Simulation summary

Within ωB97M-V/SMD//B3LYP-D4 with no outer waters and a literature proton hydration energy, the uptake of one H2O molecule by [Ge(H3SiO4)2(OH)2](aq) yielding [Ge(H3SiO4)2(OH)3]⁻(aq) plus H⁺(aq) (ligand, in any protonation state: silicate) (remark: this method missed its lab check; the method's mean absolute error on like measurements is 4.1 log units) is found to have a pKa at 25 °C of 5.5 and a standard Gibbs energy of reaction at 25 °C of 31.5 kJ/mol.
the acid dissociation [Sn(C2H4NO2)(H2O)2]⁺ ⇌ [Sn(C2H4NO2)(OH)(H2O)] + H⁺ in water (ligand, in any protonation state: glycinate) was studied in ωB97M-V/C-PCM//B3LYP-D4 with no outer waters and a literature proton hydration energy (remark: the same calculation in ωB97M-V/SMD missed its lab check), where its pKa at 25 °C equals -1.9.
Within PBE0-D3(BJ)/SMD//B3LYP-D4 with 12 explicit outer waters, the acid dissociation [In(CH2N5)(CH3N5)(OH)(H2O)3]⁺ ⇌ [In(CH2N5)2(OH)(H2O)3] + H⁺ in water (ligand, in any protonation state: 5-aminotetrazolate) (remark: the same calculation in ωB97M-V/SMD missed its lab check; the method's mean absolute error on like measurements is 2.2 log units) is found to have a pKa at 25 °C of 6.5.
Within LC-ωPBE-D3(BJ)/SMD//B3LYP-D4 with no outer waters and a literature proton hydration energy, the aqueous equilibrium [Ru(CH2N5)(H2O)5]⁺ ⇌ [Ru(CH2N5)(OH)(H2O)4] + H⁺ (ligand, in any protonation state: 5-aminotetrazolate) (remark: the same calculation in ωB97M-V/SMD missed its lab check; the method's mean absolute error on like measurements is 4.1 log units) is found to have a pKa at 25 °C of 13.4.
Within ωB97M-V/SMD//B3LYP-D4 with 12 explicit outer waters, the aqueous-phase conversion of [Ga(C10H12N2O8)]⁻ to [Ga(C10H12N2O8)(OH)]²⁻ that consumes H2O and liberates H⁺ (ligand, in any protonation state: ethylenediaminetetraacetate) (remark: this method missed its lab check; the method's mean absolute error on like measurements is 1.6 log units; a structure keeps a stray imaginary mode) is found to have a pKa at 25 °C of 5.0 and a standard Gibbs energy of reaction at 25 °C of 28.7 kJ/mol.
the aqueous equilibrium [Ag(C3H3O4)(H2O)3] ⇌ [Ag(C3H2O4)(H2O)]⁻ + 2 H2O + H⁺ (ligand, in any protonation state: malonate) was studied in r2SCAN-D4/SMD//B3LYP-D4 with 12 explicit outer waters (remark: the same calculation in ωB97M-V/SMD missed its lab check; the method's mean absolute error on like measurements is 2.6 log units), where its pKa at 25 °C equals 0.9.
the acid dissociation [Cr(C2H5O7P2)(H2O)4] ⇌ [Cr(C2H4O7P2)(H2O)4]⁻ + H⁺ in water (ligand, in any protonation state: 1-hydroxyethane-1,1-diphosphonate) was studied in PBE0-D3(BJ)/SMD//B3LYP-D4 with 12 explicit outer waters (remark: the same calculation in ωB97M-V/SMD missed its lab check; the method's mean absolute error on like measurements is 2.2 log units), where its pKa at 25 °C equals -1.2.
[Zn(CH2N5)2(H2O)4](aq) ⇌ [Zn(CH2N5)2(OH)(H2O)]⁻(aq) + 2 H2O + H⁺(aq) (ligand, in any protonation state: 5-aminotetrazolate) was studied in r2SCAN-D4/SMD//B3LYP-D4 with no outer waters and a literature proton hydration energy (remark: the same calculation in ωB97M-V/SMD missed its lab check; the method's mean absolute error on like measurements is 4.0 log units), where its pKa at 25 °C equals 6.8.